Calculated properties

With HSE, we obtain for a Pd atom occupying an Al lattice site in wurtzite aluminium nitride (charge -1, spin 1, about Cs symmetry, nucleus: Al with 4 N at 1.85 to 1.91 Å, 3.09 Å from the atom with the most spin, mean of 2 alike) (remark: the isotropic part lacks core polarization) a ²⁷Al isotropic hyperfine coupling constant of -3.56 MHz and a ²⁷Al dipolar hyperfine coupling b (A∥ = a_iso + 2b) of 0.43 MHz.